| Crystal | Space group | System | Theory | Remark | Result |
|---|---|---|---|---|---|
| stannite Cu2CdGeSe4 | I-42m, No. 121 | Hf_Cd, on 1 of 4 sublattice sites | DFT-r2SCAN | doubtful: the moment doesn't fit the electron count, so bands are partly filled on this k-mesh | net spin moment of the cell 0.727 μB; largest spin moment on one atom 0.098 μB |
| trigonal BaIrSbO6 | P312, No. 149 | neutral H_i, periodic cell with 27 atoms | r²SCAN+D3(BJ)-ATM | - | net spin moment of the cell 5 μB; largest spin moment on one atom 0.928 μB |
| monoclinic ordered LaTa0.5Nb0.5O4 | C2, No. 5 | As_O (site 1 of 4), on 1 of 16 sublattice sites | SCAN | - | net spin moment of the cell 1 μB; largest spin moment on one atom 0.364 μB |
| rhombohedral Al6BP7 | R3m, No. 160 | neutral Va_P (site 4 of 7), periodic cell with 56 atoms | DFT-PBEsol | doubtful: the moment doesn't fit the electron count, so bands are partly filled on this k-mesh | net spin moment of the cell 0.778 μB; largest spin moment on one atom 0.062 μB |
| trigonal ordered Ga0.5Al0.5P | P3m1, No. 156 | neutral Va_P (next to 3 Al and 1 Ga), periodic cell with 36 atoms | DFT-PBEsol | - | net spin moment of the cell 0.924 μB; largest spin moment on one atom 0.137 μB |
| Cs2TlTiBr6 | I4/mmm | - | DFT-r2SCAN | - | net spin moment of the cell 3 μB; largest spin moment on one atom 0.923 μB |
| rhombohedral Ba2AuO2Cl | R-3m, No. 166 | Se_Cl, on 1 of 7 sublattice sites | DFT-r2SCAN | - | net spin moment of the cell 1 μB; largest spin moment on one atom 0.105 μB |
| monoclinic Ba2VO4 | P21/c, No. 14 | Br_O (site 4 of 4), on 1 of 16 sublattice sites | DFT-r2SCAN | - | net spin moment of the cell 5 μB |